Calculated properties

Calculations on WC-type tantalum nitride (at 6 GPa) with GGA-PBEsol yield a volume change of -1.584 %.
Calculations on SbNbP₂Cl₂ (No. 187) (at 1 GPa) with PBE+D3(BJ) yield a volume change of -2.998 %.
Calculations on AlGaO₃ (No. 155) (at 5 GPa) with GGA-PBE yield a volume change of -2.206 %.
With GGA-PBEsol, we obtain for SnSi₄CGe₄ (No. 160) (at 2 GPa) a volume change of -2.373 %.
Calculations on Ge3SiC2 (P3m1) (at 2 GPa) with rVV10 yield a volume change of -3.255 %.
With GGA-PBE, we obtain for quartz (silica) (No. 154) (at 20 GPa) a volume change of -26.12 %.
Calculations on ordered In₀.₅Ga₀.₅Se₀.₅Te₀.₅ (No. 187) (at 1 GPa) with PBE+D3(BJ) yield a volume change of -3.213 %.
Calculations on ordered CuGa₁.₅Al₁.₅ (No. 115) (at 20 GPa) with GGA-PBEsol yield a volume change of -13.71 %.